Crystal  Symmetry  Case  Functional  Remark  Result
zirconium silicate  No. 141  (v_Si–H_i) defect complex, charge -3, atom: O with 2 Zr at 1.92 to 2.04 Å, 1.7 Å from the defect  DFT-r2SCAN  -  net Bader charge on O in the ground state -1.19 e; Bader charge difference Δq of O (defective minus pristine crystal) 0.29 e
bond scission in adsorbed CHC yielding C2* + H* on the Si/Ti-terminated (131) plane of the C54 polymorph of TiSi2 (Miller indices for a < b < c)  -  -  r²SCAN+rVV10//rev-vdW-DF2  the same calculation in rev-vdW-DF2 missed its lab check  activation energy (E_a) relative to the adsorbed reactant state 0.99 eV
O dangling bond (backed by one Si) with added OH near the interface of SiO2 on the polar faces of 4H-SiC  -  d = 3.3 Å into a-SiO2 from interface 1, 4H-SiC(0001) Si face / a-SiO2  HISS  one site in one model; the site was built around H, so may be tight; a lower structure may be missing; not checked against measurements  E_b (positive if bound) relative to an isolated OH radical at fixed charge 0 1.98 eV; binding energy (positive if bound) relative to a free OH radical (Fermi level at the VBM of 4H-SiC) 1.98 eV; binding energy (positive if bound) relative to a free OH radical (Fermi level at mid-gap of 4H-SiC) 1.67 eV; binding energy (positive if bound) relative to a free OH radical (Fermi level at the CBM of 4H-SiC) -0.16 eV
mono-Cl-terminated Si(111), one Cl per top-layer Si  -  etch step (*Si)2SiCl2 + F2(g) → (*Si)SiCl2F + *SiF (F2 breaking the Si-Si back bond; once the site has reacted with 1 Cl2), surface unit cell of 1.15 nm²  r²SCAN+rVV10  an adsorbed atom starts beneath the surface; includes the strain of a crowded layer  length of the new Si-F bond in the product (shorter of two) 1.58 Å; length of the new Si-F bond in the product (longer of two) 1.64 Å
Ga_As near the interface of pseudomorphic In0.5Ga0.5As on InP(001)  -  1.0 Å deep in In0.5Ga0.5As from interface 1, site coordinated by 1 Ga and 3 In  TASK  one site in one model; the same calculation in HSE06 missed its lab check  (-1/-2) charge transition level above the VBM of In0.5Ga0.5As 0.79 eV
α-gallium nitride  -  Pb_Ga defect, charge 0, spin 1/2, about C3v symmetry, nucleus: Ga with 4 N at 1.92 to 1.95 Å, 1.92 Å from the atom with the most spin, mean of 3 alike  r²SCAN on HSE06 geometries  -  ⁶⁹Ga quadrupole coupling constant -6.70 MHz; net unpaired spin inside the atomic Voronoi polyhedron -0.001 electrons
Mo  Im-3m  cleavage through a sheet of Ge on Mo sites in the (100) plane, 2.52 Ge per nm² or 1 per 4 primitive cells of the plane, neutral cell, cut between atomic planes 1.58 Å apart  DFT-r2SCAN  r2SCAN probably overstates the clean faces' magnetism  cohesive stress at a rigid separation of 0.25 Å 28.9 GPa; cohesive stress at a rigid separation of 0.45 Å 37.5 GPa; cohesive stress at a rigid separation of 0.61 Å 39.1 GPa; cohesive stress at a rigid separation of 0.65 Å 39.0 GPa; cohesive stress at a rigid separation of 0.9 Å 35.8 GPa; cohesive stress at a rigid separation of 1.4 Å 24.7 GPa
uncharged aqueous species [CoBr2(H2O)4]  -  spin-3/2 octahedral complex  ωB97M-V/SMD//B3LYP-D4 with 12 explicit outer waters  -  total IAO charge on the outer water molecules 0.17 e
hydroxylated α-cristobalite SiO2(101) (single silanols, 4.9 OH/nm²)  -  C atom (in C5CrO5; bonded to O and Cr; C-O 1.15 Å, C-Cr 1.83 Å) of the adsorbed product of the step Cr(CO)6 → Cr(CO)5* + CO, at a coverage of 0.61/nm²  r²SCAN ΔSCF on r²SCAN+rVV10 geometries  its lab check passed, but had no case like this; the product may have lower forms; less sure, as electrons probably drifted into a level that the hole pulls down  C 1s BE (vs. E_vac of the adsorbate-free surface, one-point calibration to experiment) 291.97 eV
beta-silicon carbide  -  Cu_Si defect, M_tot = 2 μ_B at q = -1, M_tot = 1 μ_B at q = -2  r²SCAN + one-dimensional multiphonon theory with HSE06 coupling  the spin is unsure; such values missed their lab check badly, and real capture can be far faster  direct multiphonon electron capture cross-section at room temperature, charge state -1 2.9e-17 cm²
Se-substituted polar orthorhombic HfO2 (Pca2_1) with Se on 3.12% of the anion sites  -  fully relaxed Hf32O62Se2 supercell  r²SCAN+rVV10  not checked against measurements  ε_∞ (mean) 5.01
(111) surface of germanium with every outermost atom terminated by a single hydrogen atom  -  etch step (*Ge)SiCl3 + H2O(g) → *GeH + SiCl3(OH)(g) (H2O breaking the last Si-Ge back bond), 1.25 nm² supercell  transition-state theory on rev-vdW-DF2//r²SCAN+rVV10  r2SCAN+rVV10 missed its lab check on barriers  log10(r/s⁻¹) for barrier crossing per vacant site from the gas at 1 Torr and 25 °C -20.0; log10(r/s⁻¹) for barrier crossing per vacant site from the gas at 1 Torr and 250 °C -10.5; log10(r/s⁻¹) for barrier crossing per vacant site from the gas at 1 Torr and 600 °C -5.4; log10 of the rate constant in s⁻¹ for reaction from the adsorbed state at 25 °C -14.3; log10 of the rate constant in s⁻¹ for reaction from the adsorbed state at 250 °C -4.0
the gas-phase silylation Rh(acac)(cod) + SiHCl3 → Rh(SiCl3)(cod) + Hacac  -  Hacac: acetylacetone (enol), acac: acetylacetonate, cod: 1,5-cyclooctadiene  PBE0-D3(BJ)//ωB97X-D3(BJ)  not checked against measurements; an atom bridges the metal and another atom in the product  enthalpy change of the reaction at 298 K 68.2 kJ mol⁻¹
amorphous In-Zn mixed oxide with a molar In-to-Zn ratio of 5:1  -  In atom (bonded to 6 O; 3.91 Å from the defect) at an O vacancy holding one H (charge -1; as H on metal; the missing O was bonded to 3 In; nearest metals In at 1.8 Å, In at 2.1 Å, In at 2.4 Å, In at 3.4 Å and In at 3.6 Å)  DFT-r2SCAN  such values missed their lab check, which had only other elements; a learned potential made the glass; it may ionize in a larger cell; metals trap two of the electrons, and in HSE06 such forms are almost never as stable as charge +1; the sign means little, as η is near 1  quadrupole coupling constant C_Q of ¹¹⁵In -153 MHz; EFG asymmetry parameter η 0.95
amorphous GeSe network  -  reaction Ge-Ge + CH3OH → Ge-OCH3 + H-Ge of one molecule with one Ge-Ge bond, breaking one 2.55 Å bond picked to give a low-energy transition state, where the target Ge bonds to 1 Se and 3 Ge and the outgoing Ge to 3 Se and 1 Ge, making angles of 110°, 110° and 127° with the bond being broken  transition-state theory on r²SCAN+rVV10  not checked against measurements; a learned potential made the glass; other bonds change too; the highest of 2 saddles; a higher saddle may lie on the way; no tunnelling or back reaction  decadic logarithm of the kinetic prefactor in s⁻¹ with the zero-point vibrational term at 25 °C 15.1; log10 rate coefficient (s⁻¹, molecule already at the bond, 400 °C) 9.0; lg r at 400 °C (reaction frequency r per bond in s⁻¹, gas uptake equilibrated at 1 bar) -5.1; decadic logarithm of the kinetic prefactor in s⁻¹ with the zero-point vibrational term at 400 °C 13.8; log10 rate coefficient (s⁻¹, molecule already at the bond, 900 °C) 10.7; lg r at 900 °C (reaction frequency r per bond in s⁻¹, gas uptake equilibrated at 1 bar) -1.2
surface reaction NH3* + I* → NH2* + HI* on ScSi(010) (setting c < a < b) with a mixed Sc/Si surface termination  -  -  harmonic transition-state theory on optB88-vdW//rev-vdW-DF2  the same calculation in rev-vdW-DF2 missed its lab check on barriers; a lower path, on which other bonds change too, may exist  log10 of the site-normalized forward rate constant in s⁻¹ at unit coverages, 200 °C -8.9; log10 of the site-normalized forward rate constant in s⁻¹ at unit coverages, 300 °C -5.1; log10 of the site-normalized forward rate constant in s⁻¹ at unit coverages, 400 °C -2.4; log10 of the reverse rate coefficient in s⁻¹ per surface site at 300 °C, for unit coverages of the reacting species 9.2